{"formula": "α-cristobalite SiO2(101) slab bearing 4.9 single silanols (≡Si-OH) per square nanometer of surface", "case": "band of the O-H stretch of OH bonded to Si and Zr (one mode per cell) at the reacting site after the step Zr-O-H* + Hf(NMe2)4 → Zr-O-Hf(NMe2)3* + HNMe2 (earlier: ZrCl4 binds at O-H and loses Cl as HCl, then H2O replaces the grafted group's Cl with OH, releasing HCl (three times)), 1.6 nm² cell", "xc": "r2SCAN+rVV10", "remark": "such values missed their lab check in r2SCAN+rVV10; the product may have lower forms", "ω_harm [cm⁻¹]": 3625, "anharmonic vibrational frequency in the Morse approximation [cm⁻¹]": 3430, "harmonic wavenumber after deuteration (H → D) [cm⁻¹]": 2640}